First-principles data

Ti4Fe2O (C2/m, no. 12), (001) in-plane biaxial strain of +1% by PBE (remark: doubtful) → density of electronic states g(E) within roughly 0.2 eV on either side of the Fermi level 0.948 states/eV per atom, ΔE vs. the undeformed cell 1.850 meV per atom, direction-averaged in-plane stress σip (positive for tension) 2.206 GPa
PdMoTe4 (P2/m, no. 10), lattice fixed to that of PtMoTe4 by optB88-vdW → density of electronic states g(E) within roughly 0.2 eV on either side of the Fermi level 0.762 states/eV per atom
FeB4 (Pnnm), at 10 GPa by LDA → density of electronic states g(E) within roughly 0.2 eV on either side of the Fermi level 0.323 states/eV per atom
PdNiCu2Sn4 (P-3m1, no. 164), lattice fixed to that of PdNiAu2Sn4 by r2SCAN → density of electronic states g(E) within roughly 0.2 eV on either side of the Fermi level 0.386 states/eV per atom
Mn3Co3Sn2 (P4mm, no. 99) by PBEsol (remark: not the ground state) → density of electronic states g(E) within roughly 0.2 eV on either side of the Fermi level 1.150 states/eV per atom, spin polarization near EF -29.81 %, max. atomic spin moment ms 2.631 Bohr magnetons
niobium phosphide (Fm-3m, no. 225) by r2SCAN+rVV10 (remark: doubtful) → density of electronic states g(E) within roughly 0.2 eV on either side of the Fermi level 0.696 states/eV per atom, ⟨vF⟩ 7.282 10⁵ m/s
NbTi3Si3Ge (Pm, no. 6), shear strain of +1.5% between the [010] and [001] directions by PBEsol → density of electronic states g(E) within roughly 0.2 eV on either side of the Fermi level 0.595 states/eV per atom, ΔE vs. the undeformed cell 1.819 meV per atom, shear component of the stress tensor 2.606 GPa
HfAl (P-6m2, no. 187) by MS2 → density of electronic states g(E) within roughly 0.2 eV on either side of the Fermi level 1.069 states/eV per atom, ⟨vF⟩ 3.770 10⁵ m/s